DFT results

CHNH* → CH* + NH* on Mo(110) by rev-vdW-DF2 (remark: not checked against measurements) -> ΔrE for separately adsorbed species -1.10 eV
reaction Ru(cymene)(chd)* → Ru(cyclo[CH2CHCHCHCHCH])(cymene)* + H* on Ru(10-11), chd: 1,3-cyclohexadiene, cymene: p-cymene by rev-vdW-DF2 (remark: this method puts whole depositions too far uphill) -> ΔrE for separately adsorbed species -3.52 eV